Calculated properties

Within transition-state theory on RPBE//r2SCAN+rVV10, the ligand transfer F* + HCl → Cl* + HF, which hands Cl to a top In atom (originally bonded to 3 O and 3 F) on F-terminated bixbyite In<sub>2</sub>O<sub>3</sub>(111) (3.4 F nm⁻²) (1.78 nm² cell) (remark: r2SCAN+rVV10 missed its lab check on barriers; a barrierless path may exist) is found to have a log10 of the rate of crossing the barrier in s⁻¹ (from the gas at 1 Torr, per free site, 150 °C) of -5.9, a log10 of the rate of crossing the barrier in s⁻¹ (from the gas at 1 Torr, per free site, 250 °C) of -4.3 and a log10 of the rate of crossing the barrier in s⁻¹ (from the gas at 1 Torr, per free site, 350 °C) of -3.2. The reaction SiCl4(g) → SiCl3* + Cl* (dissociative adsorption; SiCl3 goes to the C atom and Cl to the Si atom) at an atom of a step's edge and the lower terrace's nearest (bare Si and bare C) on otherwise H-passivated 4H-SiC(000-1) surface with bilayer-high steps (2.62 nm² cell) was studied in transition-state theory on RPBE//r2SCAN+rVV10 (remark: r2SCAN+rVV10 missed its lab check on barriers), where its log10 of the rate of crossing the barrier in s⁻¹ (from the gas at 1 Torr, per free site, 1100 °C) equals -3.1, its log10 of the rate of crossing the barrier in s⁻¹ (from the gas at 1 Torr, per free site, 1350 °C) equals -2.3 and its log10 of the rate of crossing the barrier in s⁻¹ (from the gas at 1 Torr, per free site, 1600 °C) equals -1.8. Within transition-state theory on rev-vdW-DF2//r2SCAN+rVV10, the etch step (*O)(*Si)(*SiF)SiF + HF(g) → (*O)(*SiF)SiF2 + *SiH (HF breaking the Si-Si back bond; O inserted in one of its back bonds) on F-Si(100) surface (2×1, 1 F on each dimer atom) (1.18 nm² cell) (remark: r2SCAN+rVV10 missed its lab check on barriers) is found to have a log10 of the rate of crossing the barrier in s⁻¹ (from the gas at 1 Torr, per free site, 25 °C) of -15.0, a log10 of the rate of crossing the barrier in s⁻¹ (from the gas at 1 Torr, per free site, 250 °C) of -7.2, a log10 of the rate of crossing the barrier in s⁻¹ (from the gas at 1 Torr, per free site, 600 °C) of -3.0, a log10 of the rate constant of crossing the barrier in s⁻¹ (from the adsorbed state, 25 °C) of -11.7, a log10 of the rate constant of crossing the barrier in s⁻¹ (from the adsorbed state, 250 °C) of -1.5 and a log10 of the rate constant of crossing the barrier in s⁻¹ (from the adsorbed state, 600 °C) of 3.9. The reaction PH3(g) + H* → PH2* + H2(g) (exchange with a surface group; the two bonds swap partners) at a surface Si atom on H-covered Si0.5Ge0.5(001)-2×1, strained to the lattice of Si (−2.0%) (2.36 nm² cell) was studied in transition-state theory on RPBE//r2SCAN+rVV10 (remark: not checked against measurements; one random arrangement of the alloy), where its log10 of the rate of crossing the barrier in s⁻¹ (from the gas at 1 Torr, per free site, 400 °C) equals -14.1, its log10 of the rate of crossing the barrier in s⁻¹ (from the gas at 1 Torr, per free site, 600 °C) equals -10.2, its log10 of the rate of crossing the barrier in s⁻¹ (from the gas at 1 Torr, per free site, 800 °C) equals -7.6 and its log10 of the rate of crossing the barrier in s⁻¹ (from the gas at 1 Torr, per free site, 1000 °C) equals -5.8. Within transition-state theory on r2SCAN+rVV10, the etch step (*O)SiF3 + CHF3(g) → *OCHF2 + SiF4(g) (CHF3 breaking the last Si-O back bond; once the site has reacted with 2 HF) on (101) surface of α-cristobalite SiO<sub>2</sub> with 4.9 fluorine atoms per square nanometer (1.63 nm² cell) (remark: this method missed its lab check on barriers) is found to have a log10 of the rate of crossing the barrier in s⁻¹ (from the gas at 1 Torr, per free site, 25 °C) of -36.6, a log10 of the rate of crossing the barrier in s⁻¹ (from the gas at 1 Torr, per free site, 250 °C) of -20.6, a log10 of the rate of crossing the barrier in s⁻¹ (from the gas at 1 Torr, per free site, 600 °C) of -11.8, a log10 of the rate constant of crossing the barrier in s⁻¹ (from the adsorbed state, 25 °C) of -29.1 and a log10 of the rate constant of crossing the barrier in s⁻¹ (from the adsorbed state, 250 °C) of -11.9. The etch step (*N)SiF3 + HF(g) → *NH + SiF4(g) (HF breaking the last Si-N back bond; once the site has reacted with 2 HF) on β-Si<sub>3</sub>N<sub>4</sub>(0001) with 6.0 × 10¹⁴ OH/cm² and 6.0 × 10¹⁴ NH/cm² (1.50 nm² cell) was studied in transition-state theory on rev-vdW-DF2//r2SCAN+rVV10 (remark: r2SCAN+rVV10 missed its lab check on barriers; a higher saddle may lie on the way; the reference surface relaxed to a lower form; the surface is metastable, as it has a lower form), where its log10 of the rate of crossing the barrier in s⁻¹ (from the gas at 1 Torr, per free site, 25 °C) equals -3.9, its log10 of the rate of crossing the barrier in s⁻¹ (from the gas at 1 Torr, per free site, 250 °C) equals -1.5, its log10 of the rate of crossing the barrier in s⁻¹ (from the gas at 1 Torr, per free site, 600 °C) equals -0.1, its log10 of the rate constant of crossing the barrier in s⁻¹ (from the adsorbed state, 25 °C) equals -3.6, its log10 of the rate constant of crossing the barrier in s⁻¹ (from the adsorbed state, 250 °C) equals 3.0 and its log10 of the rate constant of crossing the barrier in s⁻¹ (from the adsorbed state, 600 °C) equals 6.5. Within transition-state theory on ωB97M-V//r2SCAN+rVV10, the ligand transfer F* + AlCl(CH3)2 → CH3* + AlFCl(CH3), which hands CH3 to a top Zr atom (originally bonded to 5 F and 3 O) on fluorinated m-ZrO<sub>2</sub>(-111) with 18.0 F/nm² (1.33 nm² cell) (remark: r2SCAN+rVV10 missed its lab check on barriers; a higher saddle may lie on the way; a lower path may exist; the barrier may be largely the molecule's release from another site; the products lie above the transition state; the starting site has a lower form; the surface is metastable, as it has a lower form) is found to have a log10 of the rate of crossing the barrier in s⁻¹ (from the gas at 1 Torr, per free site, 350 °C) of -0.3, a log10 of the rate constant of crossing the barrier in s⁻¹ (from the adsorbed state, 150 °C) of -3.6, a log10 of the rate constant of crossing the barrier in s⁻¹ (from the adsorbed state, 250 °C) of -0.6 and a log10 of the rate constant of crossing the barrier in s⁻¹ (from the adsorbed state, 350 °C) of 1.4. Within transition-state theory on r2SCAN+rVV10, the reaction PH3(g) → PH2* + H* (dissociative adsorption; PH2 goes to the Ge rest atom and H to the Ge adatom) at an adatom and the nearest rest atom (bare Ge and bare Ge) on clean Ge(111) 2×2 surface with Ge adatoms (1.66 nm² cell) (remark: this method missed its lab check on barriers) is found to have a log10 of the rate of crossing the barrier in s⁻¹ (from the gas at 1 Torr, per free site, 300 °C) of 1.7, a log10 of the rate of crossing the barrier in s⁻¹ (from the gas at 1 Torr, per free site, 400 °C) of 1.8, a log10 of the rate of crossing the barrier in s⁻¹ (from the gas at 1 Torr, per free site, 500 °C) of 1.9 and a log10 of the rate constant of crossing the barrier in s⁻¹ (from the adsorbed state, 300 °C) of 10.5. Within transition-state theory on ωB97M-V//r2SCAN+rVV10, the ligand transfer F* + GeCl4 → Cl* + GeFCl3, which hands Cl to a top Al atom (originally bonded to 5 F) on α-AlF<sub>3</sub>(01-12) at its fivefold-coordinated site (1.92 nm² cell) (remark: r2SCAN+rVV10 missed its lab check on barriers; a lower path may exist; the products lie above the transition state) is found to have a log10 of the rate of crossing the barrier in s⁻¹ (from the gas at 1 Torr, per free site, 150 °C) of 1.8, a log10 of the rate of crossing the barrier in s⁻¹ (from the gas at 1 Torr, per free site, 250 °C) of 1.5, a log10 of the rate of crossing the barrier in s⁻¹ (from the gas at 1 Torr, per free site, 350 °C) of 1.3, a log10 of the rate constant of crossing the barrier in s⁻¹ (from the adsorbed state, 150 °C) of 5.8, a log10 of the rate constant of crossing the barrier in s⁻¹ (from the adsorbed state, 250 °C) of 7.0 and a log10 of the rate constant of crossing the barrier in s⁻¹ (from the adsorbed state, 350 °C) of 7.8. Within transition-state theory on ωB97M-V//r2SCAN+rVV10, the reaction Ga(CH3)3(g) + H* → Ga(CH3)2* + CH4(g) (exchange with a surface group; the molecule's C atom bonds to the surface group's H atom, and the rest of the molecule stays on the surface) at a surface N adatom on H-covered GaN(0001)-2×2 with N adatoms (1.05 nm² cell) (remark: not checked against measurements; a lower path may exist) is found to have a log10 of the rate of crossing the barrier in s⁻¹ (from the gas at 1 Torr, per free site, 700 °C) of -2.9, a log10 of the rate of crossing the barrier in s⁻¹ (from the gas at 1 Torr, per free site, 900 °C) of -2.2 and a log10 of the rate of crossing the barrier in s⁻¹ (from the gas at 1 Torr, per free site, 1100 °C) of -1.7. Within transition-state theory on r2SCAN+rVV10, the reaction H2(g) + CH3* → H* + CH4(g) (exchange with a surface group; the molecule's H atom bonds to the surface group's C atom, and the rest of the molecule stays on the surface) at a surface In atom on otherwise pristine InP(001)-2×4 in the mixed-dimer model (a neighbouring P bears H, 2.77 nm² cell) (remark: not checked against measurements) is found to have a log10 of the rate of crossing the barrier in s⁻¹ (from the gas at 1 Torr, per free site, 400 °C) of -9.2, a log10 of the rate of crossing the barrier in s⁻¹ (from the gas at 1 Torr, per free site, 550 °C) of -6.8 and a log10 of the rate of crossing the barrier in s⁻¹ (from the gas at 1 Torr, per free site, 700 °C) of -5.1. Within transition-state theory on r2SCAN+rVV10, the etch step *Ti + *NH2 + HF(g) → *Ti-F + NH3(g) (HF turning NH2 into NH3; once the site has reacted with 1 HF) on TiN(111), with a full layer of NH in the places of the next N (0.93 nm² cell) (remark: not checked against measurements; the products lie above the transition state) is found to have a log10 of the rate of crossing the barrier in s⁻¹ (from the gas at 1 Torr, per free site, 250 °C) of 4.3, a log10 of the rate of crossing the barrier in s⁻¹ (from the gas at 1 Torr, per free site, 600 °C) of 3.5, a log10 of the rate constant of crossing the barrier in s⁻¹ (from the adsorbed state, 25 °C) of 7.1, a log10 of the rate constant of crossing the barrier in s⁻¹ (from the adsorbed state, 250 °C) of 9.1 and a log10 of the rate constant of crossing the barrier in s⁻¹ (from the adsorbed state, 600 °C) of 10.1. Within transition-state theory on r2SCAN+rVV10, the reaction O-MoF5* + H2O → O-MoF4(OH)* + HF (co-reactant's ligand exchange; following O-H* + MoF6 → O-MoF5* + HF; the grafted Mo is bonded to two O of the surface) on hydroxylated monoclinic HfO2(-111), with 2.3 terminal OH and 2.3 bridging OH per nm² (1.31 nm² cell) (remark: this method missed its lab check on barriers; a higher saddle may lie on the way; the barrier may be largely the molecule's release from another site; the reference surface relaxed to a lower form) is found to have a log10 of the rate of crossing the barrier in s⁻¹ (from the gas at 1 Torr, per free site, 400 °C) of -2.1, a log10 of the rate constant of crossing the barrier in s⁻¹ (from the adsorbed state, 100 °C) of -12.7, a log10 of the rate constant of crossing the barrier in s⁻¹ (from the adsorbed state, 200 °C) of -7.3, a log10 of the rate constant of crossing the barrier in s⁻¹ (from the adsorbed state, 300 °C) of -3.8 and a log10 of the rate constant of crossing the barrier in s⁻¹ (from the adsorbed state, 400 °C) of -1.3.